DFT results

the indium aluminum gallium nitride InAl₄GaN₆ [P1, triclinic] was studied in GGA-PBEsol, where its m_h* (harmonic average over directions) equals 0.712 m₀ and its energy relative to the composition-weighted average of InGa₅N₆ and InAl₅N₆ in their R3 forms equals -1.658 meV atom⁻¹.

Within GGA-PBE, the (110) surface of TaNb3 [Fm-3m] (6.9 Å film) is found to have an average DOS within approximately ±0.2 eV of the Fermi level of 1.336 states/eV per atom.